At the r²SCAN level, tetragonal Ru<sub>2</sub>NiGe<sub>2</sub> (space group P4/mbm) (under 5 GPa pressure) shows a mean density of states in a window of roughly ±0.2 eV centred on E<sub>F</sub> of 0.768 states/eV per atom.
According to SevenNet-0 (machine-learned potential), rhombohedral Fe<sub>4</sub>Ti<sub>3</sub>Mg (space group R-3m) has a K<sub>0</sub> of 150 GPa.
According to BEEF-vdW, hexagonal IrGa<sub>6</sub>TeSe (space group P-6) (remark: doubtful: it includes the strain energy of another functional's geometry) has an energy relative to the ordered P-62c structure of 3.508 meV/atom.
At the HSE level, hexagonal YSiGe (space group P6<sub>3</sub>/mmc) shows a V/N of 20 Å³ per atom.
At the MN12-SX level, monoclinic FeTa<sub>6</sub>C<sub>3</sub>S<sub>6</sub> (space group C2/m) shows a calculated energy band gap of 0.0 eV.
At the EAM (force field) level, rhombohedral AlCu<sub>4</sub>Pt<sub>2</sub> (space group R3m) shows a K<sub>0</sub> of 142 GPa.
According to vdW-DF2, tetragonal V<sub>2</sub>LaSi<sub>2</sub>C (space group P4/mmm) has a V/N of 16 Å³ per atom.
At the r²SCAN level, orthorhombic NiRh<sub>2</sub>Cs<sub>2</sub>S<sub>4</sub> (space group Fmmm) shows a V/N of 26 Å³ per atom.
At the r²SCAN level, orthorhombic K<sub>2</sub>SI<sub>3</sub>Br<sub>3</sub> (space group Fmm2) shows a strong-absorption edge at α = 10 × 10⁴ cm⁻¹ of 1.589 eV, a reflectance (589 nm) of 35.47 %, a refractive index at 589 nm of 3.343, an optical extinction coefficient at a wavelength of 589 nm of 1.363, a refractive index at 193 nm of 2.096 and an optical extinction coefficient at a wavelength of 193 nm of 0.262.
At the LDA level, orthorhombic Al<sub>4</sub>Ir<sub>3</sub>Co<sub>2</sub> (space group Pmmm) (magnetic ordering: 120° spiral) (remark: doubtful) shows an E − E(parallel-spin start) of 42.40 meV per Co atom.
According to M06-HF, orthorhombic Bi<sub>2</sub>Se<sub>3</sub> (+0.75% (001) biaxial strain) has a calculated minimum direct energy gap of 5.943 eV. In experiments on unstrained Bi2Se3 (tetradymite, R-3m), the band gap is 0.27 eV (298 K).
According to M05-2X, trigonal RhNiAgCl<sub>6</sub> (space group P-31m) (keeping the KNiRhCl<sub>6</sub> lattice) has a net spin moment of 0.2 Bohr magnetons per atom.
According to mBEEF, FeCo5 (space group Cmmm) (remark: doubtful: it includes the strain energy of another functional's geometry) has an enthalpy of formation of -0.1 eV per atom.
According to mTASK, rhombohedral Pb<sub>3</sub>Cd<sub>2</sub>S<sub>3</sub>Se<sub>2</sub> (space group R-3m) has a m<sub>h</sub>* (harmonic average over directions) of 0.614 m_0 and a median photon energy hν for optical transitions of 4.541 eV.
At the r²SCAN+D3(BJ) level, orthorhombic PN<sub>2</sub>F<sub>5</sub> (space group Immm) shows a conduction-band effective mass of 1.35 m_0.
According to vdW-DF-C09, rhombohedral Zn<sub>4</sub>AgAs<sub>3</sub> (space group R-3m) has a calculated energy band gap of 0.0 eV.